Computed values

Calculations on an O atom (bonded to 2 In, 1 Ga and 1 Zn; to 3 In and 1 Ga without the defect; 2.42 Å from the defect) at an O vacancy (charge +2; the missing O was bonded to 2 In and 2 Ga; nearest metals Ga at 2.2 Å, In at 2.3 Å, In at 2.5 Å, Ga at 2.8 Å and Zn at 3.3 Å) in amorphous InGaZnO_x (In/Ga/Zn molar ratio 4/1/1) with LAK on r2SCAN geometries (remark: such values missed their lab check; a learned potential made the glass; includes a lasting rearrangement of the glass) yield a ¹⁷O quadrupole coupling constant (C_Q) of 2.48 MHz.
Calculations on Hᵢ–Vac_O in alpha-quartz silicon(IV) oxide (charge +1, atom: Si with 1 H at 1.47 Å and 3 O at 1.62 Å, 1.5 Å from the defect) with r2SCAN yield a ground-state Bader charge of Si of 3.09 e and a Si Bader charge variation ΔQ with respect to the perfect lattice of -0.14 e.
With r2SCAN, we obtain for a Zn atom (bonded to 4 O; 3.92 Å from the defect) at an O vacancy (charge 0; the missing O was bonded to 2 In, 1 Ga and 1 Zn; nearest metals Ga at 1.7 Å, Zn at 1.7 Å, In at 2.5 Å, In at 3.0 Å and Ga at 3.5 Å) in amorphous InGaZnO_x (In/Ga/Zn molar ratio 5/1/3) (remark: not checked against measurements; a learned potential made the glass; with the core hole its sign may differ) an initial-state ΔBE(Zn 1s) vs. the Zn mean in the defect-free film of 0.04 eV and an initial-state chemical shift of the Zn 1s XPS binding energy from the same atom's defect-free value of -0.16 eV.
Calculations on gaseous CH3C(O)CHCO (10 Pa partial pressure, N₂ buffer gas at 100 Pa) with unimolecular rate theory on ωB97M(2)//PBE0-D3(BJ) (remark: the same calculation in ωB97M-V missed its lab check on main-group rates; faster routes may be missing; the fastest channel needs a change of spin, so may be far slower; a ground state's spin is unsure) yield a common logarithm of the upper bound to the total one-step unimolecular thermal decomposition rate in s⁻¹ at 100 °C of -25.9, a common logarithm of the upper bound to the total one-step unimolecular thermal decomposition rate in s⁻¹ at 200 °C of -16.5, a common logarithm of the upper bound to the total one-step unimolecular thermal decomposition rate in s⁻¹ at 300 °C of -10.4, a common logarithm of the upper bound to the total one-step unimolecular thermal decomposition rate in s⁻¹ at 400 °C of -6.2 and a temperature at which the upper bound on the total single-step unimolecular decomposition rate constant reaches 0.01 s⁻¹ of 545 °C.
Calculations on Mo at the Σ11 (113)[1-10] symmetric tilt grain boundary in fcc Ir (substituting for Ir, 8.16 solute atoms per nm²) with r2SCAN + Landauer transport (remark: this method missed its lab check on pure metals' clean boundaries; the solute hardly binds there; the solute's site lies off the boundary plane; may not be converged) yield a RA_doped − RA_clean of 0.455 fΩ m², a RA of 0.739 fΩ m², a mean electron reflectivity of 60.1 % and a Landauer conductance per unit area of 0.8127 ×10¹⁵ S/m².
Calculations on Sb replacing one Rh atom at a depth of 0.8 Å in Si-terminated RhSi(011) (MnP structure) (Sb relaxes to an off-site position, axes chosen so that b < a < c) with rev-vdW-DF2 (remark: this method missed its lab check on pure metals; reference state: a whole plane shifted sideways, so it may depend on the slab's size; reference state: metastable, as a structure with a displaced host atom lies lower) yield a solute segregation energy (zero at the corresponding site 3.3 Å deep, negative where this site is more stable) of -1.92 eV.
With LC-ωPBE-D3(BJ)/SMD//B3LYP-D4, we obtain for the breaking of the Sn-O bond in a cluster model of SnO₂, Sn(OH)₃-OSn(OH)₃, on reaction with F⁻ in the aqueous phase (no further explicit waters, etchant at 1 mol/L, a path on which the metal first binds the new group) (remark: this method missed its lab check; the metal has fewer neighbors than in many solids, so may react far more easily than its film; the metal may hold too few waters; with so few waters the separated reactants lie too high, so the etchant seems too reactive; ωB97M-V's barriers on metals are below measured ones; forms with a further bridge, which can be much lower, were left out) a Δ‡G at 25 °C (greatest increase from the reactants or any preceding local minimum) of 111.7 kJ/mol and a decadic logarithm of the Eyring–Polanyi rate per bond in s⁻¹ at 25 °C with etchant at 1 mol dm⁻³ of -6.8.
Calculations on a Rh_Ga center in monoclinic InGaZnO₄ (indium gallium zinc oxide) (#10) (ordered cations, ground-state configuration in each charge state) with r2SCAN (remark: not checked against measurements) yield a charge-state +1 relaxation volume, Fermi level pinned to the valence band edge of 5.7 Å³ and a trace of the relaxation volume tensor for q = +1, E_F at the CBM of 8.9 Å³.
With rev-vdW-DF2, we obtain for the band of the rock of CH3 bonded to C (mixed with the C-C stretch of CH3 bonded to C; rock of CH3 bonded to N; the 4th highest in wavenumber of 4 such; 2 modes per cell) at the reacting site after the step Hf(NEtMe)4 → Hf(NEtMe)3* + NEtMe* on unpassivated Si(100) reconstructed into asymmetric dimers with p(2×2) periodicity (1.2 nm² per periodic cell) (remark: the product may have lower forms) an intensity-weighted band centre (harmonic) of 877 cm^-1.
With ωB97X-D3(BJ), we obtain for gaseous W(NtBu)(NMe2)2⁻ (doublet, anion of: (tert-butylimido)bis(dimethylamido)tungsten) a Hirshfeld atomic charge of W of 0.19 e, a sum of Hirshfeld atomic charges over the N-t-Bu ligand of -0.51 e, a net Hirshfeld charge of each dimethylamido group of -0.34 e, a Hirshfeld spin population on the W atom of 0.91, a Hirshfeld spin population of the tert-butylimido group of -0.02 and a Hirshfeld spin population on each NMe2 ligand of 0.06.
Calculations on the reaction RuH2(PF3)4* + H* → RuH(PF3)4* + H2* on Al-terminated RuAl(100) with optB88-vdW//rev-vdW-DF2 (remark: this method puts whole depositions too far uphill) yield a reaction energy at infinite separation of the adsorbed species of -0.76 eV.
With harmonic transition-state theory on optB88-vdW//rev-vdW-DF2, we obtain for the reaction Ir(EtCp)(cod)* → Ir(cyclo[CH2CH2CHCHCH2CHCHCH])(EtCp)* + H* on Al/Ir-terminated IrAl(110) (cod: 1,5-cyclooctadiene) (remark: the same calculation in rev-vdW-DF2 missed its lab check on barriers) a log₁₀ of the forward rate constant k_f (s⁻¹) at 200 °C of 7.4, a log₁₀ of the forward rate constant k_f (s⁻¹) at 300 °C of 8.4, a log₁₀ of the forward rate constant k_f (s⁻¹) at 400 °C of 9.1, a log10 of the reverse rate coefficient in s⁻¹ per surface site at 300 °C, for unit coverages of the reacting species of -1.7 and a common logarithm of the reaction probability per molecule striking the surface from the gas at 300 °C of -0.2.
Calculations on interstitial Al in 4H-SiC (P63mc) (4H polytype, charge +3, no free-carrier scattering, 1e20 defects/cm³, averaged over directions) with PBEsol (partly with r2SCAN force constants) + T-matrix and Boltzmann transport (remark: the same calculation in r2SCAN missed its lab check on dopants that give free carriers; the defect's scattering is probably a little low) yield a κ_lat at 300 K with defect-induced IFC changes alone (defect mass set to zero) of 287 W m-1 K-1.
With HSE06-D3//r2SCAN+rVV10, we obtain for adsorption system of CH₃I on hydroxylated Al₂O₃(0001) (α phase), 15.3 bridging OH nm^-2 (molecularly adsorbed at 0.73 per nm²) (remark: not checked against measurements) an E_ad (negative values indicate attraction to the surface) of -0.52 eV.
With HSE06, we obtain for an O vacancy with 2 neighboring O replaced by 2 N, near the a-HfO₂/a-In₂O₃ interface (1.3 Å into the a-In₂O₃ from interface 1) (remark: one site in one model; the glass itself may hold the carrier; a nearby site is lower; a lower state of another sort isn't counted; this method missed its lab check) a defect level (+4/+2) above E_V of a-In₂O₃ of 1.14 eV.
With RPBE//rev-vdW-DF2, we obtain for the reaction Ti(CH3)2Cp2* + H* → Ti(CH3)2(Cp)* + CpH* on Al-terminated Al3Ti(110) (remark: this method puts whole depositions too far uphill) a reaction energy at infinite separation of the adsorbed species of 0.17 eV.